Si-site Ga near the a-SiO2/a-InGaZnO4 interface, z = 5.7 Å into a-SiO2 (z = 0 at interface 2), bonding neighbors: 4 O
functional: DFT-HSE06
remark: one site in one model; shallow levels aren't counted
stable charge state at the a-InGaZnO4 VBM: 1 e
q at EF = E_CBM of amorphous InGaZnO4: -1 e